First-principles data

Formula & Symmetry & Method & Result \\
\hline
cubic La3YO6 & #206 & r2SCAN meta-GGA & mean Bader basin volume V_Bader of La 20.0 Å3; mean Bader basin volume V_Bader of Y 13.5 Å3; mean Bader basin volume V_Bader of O 17.0 Å3 \\
orthorhombic FrNiAlF6 & #74 & r2SCAN+U & energy separation to the next valence band of the same spin 0.09 eV \\
cubic HfTcCoSn & #216 & r2SCAN meta-GGA & Sn 5s orbital occupancy per atom 1.2; occupied Sn 5s band centre relative to E_F -8.99 eV; Sn 5p orbital occupancy per atom 2.8; occupied Sn 5p band centre relative to E_F -4.27 eV \\
trigonal K3ReO5 & #152 & r2SCAN meta-GGA & mean atomic volume 17.3 Å3/atom \\